First-principles data

1. amorphous Al2O3 with 7.2 OH per nm², H2 adsorbed on a full inhibitor layer of acetic acid (bound by AcOH + OH* → C2H3O2* + H2O; 5.4 per nm²), 1.11 nm² cell: transition-state theory on ωB97M-V//r2SCAN+rVV10 (remark: r2SCAN+rVV10 missed its lab check on layers' densities and losses; one patch of a glass that a learned potential made; the reference surface relaxed to a lower form; the slab has a lower form) base-10 logarithm of the rate constant for desorption of the intact molecule in s⁻¹ at 150 °C 12.7, base-10 logarithm of the rate constant for desorption of the intact molecule in s⁻¹ at 250 °C 12.8, base-10 logarithm of the rate constant for desorption of the intact molecule in s⁻¹ at 350 °C 12.8, base-10 logarithm of the rate constant for desorption of the intact molecule in s⁻¹ at 450 °C 12.8
2. amorphous TiO₂ film surface with an areal OH density of 4.1/nm², tetrakis(dimethylamido)hafnium adsorbed on a full inhibitor layer of acetic acid (bound by AcOH + OH* → C2H3O2* + H2O; 4.1 per nm²), less one molecule per cell,, 1.46 nm² cell: transition-state theory on optB88-vdW//r2SCAN+rVV10 (remark: not checked against measurements; one patch of a glass that a learned potential made; with estimated vibrations) base-10 logarithm of the rate constant for desorption of the intact molecule in s⁻¹ at 150 °C 9.4, base-10 logarithm of the rate constant for desorption of the intact molecule in s⁻¹ at 250 °C 12.0